Formula  Symmetry  Case  Functional  Remark  E_f [eV per atom]  experiment
Sb2As5P5  Pm  1 + 1 superlattice  r2SCAN meta-GGA  doubtful: it includes the strain energy of another functional's geometry  0.1  -
rhombohedral Hg4SrBiAs  #160  (1+1) SL  DFT-LDA  doubtful: it includes the strain energy of another functional's geometry  -0.2  -
Fe4Pt6CoNi  P4/mmm  1 + 1 superlattice  r2SCAN+rVV10  doubtful: it includes the strain energy of another functional's geometry  -0.3  -
orthorhombic V5Ru  #65  -  PET-MAD-S 1.6 (machine-learned potential)  -  -0.2  -
RbAuC2  P4/mmm  -  r2SCAN meta-GGA  -  0.1  -
monoclinic Ba2LiCuAs2  #12  (1+1) SL  PET-MAD-S 1.6 (machine-learned potential)  -  -1.0  -
L10 NiFe  -  -  DFT-LDA  -  0.0  -
hexagonal Cr3Sn  #194  -  AM05  doubtful: it includes the strain energy of another functional's geometry  0.3  -
orthorhombic V2IrRh  #65  (1+1) SL  MS1  doubtful: it includes the strain energy of another functional's geometry  -0.6  -
monoclinic BaEuZn4Si3Ge  #8  (2+2) SL  MACE-MPA-0 (machine-learned potential)  -  -0.3  -
rhombohedral ScNbN2  #160  -  vdW-DF3-opt1  doubtful: it includes the strain energy of another functional's geometry  -1.9  -
tetragonal MgHf2In  #123  -  BLYP  doubtful: it includes the strain energy of another functional's geometry  0.0  -
IrSn2  Fm-3m  -  mBEEF  -  -0.4  -
monoclinic HfLi2Ag2Hg  #8  -  TM  doubtful: it includes the strain energy of another functional's geometry  0.0  -
tetragonal Ti2Co4CuRh  #123  (1+1) SL  MACE-MPA-0 (machine-learned potential)  -  -0.3  -
tetragonal MgNbFeCo  #123  (2+2) SL  DFT-LDA  -  -0.1  -
rhombohedral Ta2Cr3Co  #166  -  MACE-MPA-0 (machine-learned potential)  -  -0.1  -
hexagonal BaRh3Pb2  #191  -  DFT (PBEsol)  -  -0.2  -
antiperovskite Sr3SnO  -  -  DFT-LDA  doubtful: it includes the strain energy of another functional's geometry  -1.7  -
atokite (Pd3Sn)  -  -  vdW-DF3-opt2  doubtful: it includes the strain energy of another functional's geometry  -0.5  -
L21 NbCo2Ga  -  -  SCAN  -  -0.4  -
rhombohedral Sb3S2  #166  -  r2SCAN meta-GGA  -  -0.1  -
orthorhombic HfZr2N  #36  -  BEEF-vdW  -  -0.9  -
tetragonal V2Ru4ZnSi  #129  (2+2) SL  r2SCAN meta-GGA  -  -0.5  -
tetragonal Cr4BC  #125  (1+1) SL  HSE06 hybrid DFT  -  0.5  -
γ-molybdenum monocarbide  -  -  HSE06 hybrid DFT  doubtful: it includes the strain energy of another functional's geometry  -0.2  formation enthalpy = -8.4 kJ/mol, or -0.0435 eV/atom (simple hexagonal, 298 K)
tetragonal YLuCr2O8  #119  (1+1) SL  DFT (PBEsol)  -  -2.7  -
orthorhombic TaMn2B  #63  -  DFT-LDA  doubtful: it includes the strain energy of another functional's geometry  -0.5  -
tetragonal CuAgCd10  #123  (1+1) SL  PET-OMat-S (machine-learned potential)  -  0.0  -
orthorhombic TiTa  #59  -  r2SCAN+SOC  doubtful: it includes the strain energy of another functional's geometry  0.1  -
cubic Ti6SnPb  #200  (1+1) SL  DFT (PBEsol)  -  -0.2  -
monoclinic ordered Zr0.5Ti0.5Se2  #12  -  HSE06+D3(BJ)  -  -1.4  -